Simulation summary

N2H4* → NH2NH* + H* step on an Ru(10-15) slab with 2.4 Me-amd per nm² already adsorbed, 1.69 nm² cell, Me-amd: N,N'-dimethylacetamidinate | optB88-vdW//rev-vdW-DF2 (remark: the same calculation in rev-vdW-DF2 missed its lab check on clean surfaces' barriers; the barrier may be too high, as the path starts above the reactants' lowest state; the clean surface's cell may differ in width) | energy of the transition state less that on the clean surface, both relative to the gas 0.72 eV
the reaction CH3OH* → CH3* + OH* on Rh(111) precovered with 1.9 (Cp) per nm², 1.57 nm² cell | optB88-vdW//rev-vdW-DF2 (remark: the same calculation in rev-vdW-DF2 missed its lab check on clean surfaces' barriers; a lower path, on which other bonds change too, may exist; it binds differently on the clean surface; the clean surface's cell may differ in width) | energy of the transition state less that on the clean surface, both relative to the gas 0.24 eV
reaction HCOOH* → HCO* + OH* on Ir(111) precovered with 2.5 Me-amd per nm², 1.61 nm² cell, Me-amd: N,N'-dimethylacetamidinate | optB88-vdW//rev-vdW-DF2 (remark: the same calculation in rev-vdW-DF2 missed its lab check on clean surfaces' barriers; it binds differently on the clean surface; the clean surface's cell may differ in width) | energy of the transition state less that on the clean surface, both relative to the gas -0.13 eV
the reaction HCOOH* → COOH* + H* on Mo(110) precovered with 2.3 (EtCp) per nm², 1.75 nm² cell | rev-vdW-DF2 (remark: this method missed its lab check on clean surfaces' barriers; the barrier may be far too high, as the path may not begin at the reactant's lowest pose; the clean surface's cell may differ in width) | energy of the transition state less that on the clean surface, both relative to the gas 0.19 eV